Calculated properties

Compound & Symmetry & Case & Functional & Proportion of heat-carrying phonon scattering due to 4-phonon interactions at 300 K (Peierls-Boltzmann equation, HSE06 hybrid functional) [%] & Phonon MFP at 50% of cumulative κ_L at 300 K from the HSE06 Boltzmann transport equation [nm] \\
\hline
CuGd₃O₆ & #2 & temperature: 300 & hybrid DFT (HSE06) & 15.8 & 19.1 \\